Computed values

1. α-AlF3(01-12) at its sixfold site, reaction Al* + en(g) → Al(en)* (en = ethylenediamine) at a top Al atom (originally bonded to 6 F), 1.92 nm² cell: HSE06-D3(BJ)//r2SCAN+rVV10 (remark: not checked against measurements) reaction energy of the ligand's uptake -3.79 eV
2. GaF3(01-12) with one added GaF3 unit, reaction GaBr2* + F* + SiBr4(g) → GaBr3* + SiFBr3(g) at the added Ga atom (originally bonded to 6 F), 2.01 nm² cell: rev-vdW-DF2//r2SCAN+rVV10 (remark: not checked against measurements; a state may be metastable) reaction energy of the ligand's uptake -0.72 eV